Simulation summary

## Ga4Al2P3Sb2As (Cm)
DFT (PBEsol) results
effective mass of electrons: 0.06 m₀

## mercuric telluride (HgTe) (No. 216)
Stillinger-Weber (force field) results
aggregate compressional wave velocity VP: 2.759 km/s
polycrystalline shear wave velocity: 1.335 km/s
elastic-constant Debye temperature TD: 138.3 K
experiment: longitudinal speed of sound 2.76 km/s (298 K), Debye temperature 141 K (sphalerite)

## As2GaIn3Sb2 (No. 6), neutral Cu in an interstitial position (Cu_i), cell size N_atoms = 32
r2SCAN meta-GGA results
electronic density of states near the Fermi level (within about 0.4 eV): 0.355 states/eV per atom

## Ag (Fm-3m), Fe substituting for Ag, 1 in 27
DFT (PBEsol) results
remark: doubtful
electronic density of states near the Fermi level (within about 0.4 eV): 0.378 states/eV per atom

## NbRu2Ti (No. 225), (110) slab, 8.7 Å thick
DFT (PBEsol) results
γ_surf: 2.38 J m⁻²

## L21 AlFe2Nb, (110) slab, 8.4 Å thick
DFT (PBE) results
remark: doubtful
electron work function: 4.46 eV

## PtPdCu2 (C2/m), (010) surface, 8.2 Å film
SevenNet-l3i5 (machine-learned potential) results
γ_surf: 1.59 J m⁻²

## GeHfO4 (No. 186)
DFT (PBE) results
theoretical minimum vertical band gap: 4.486 eV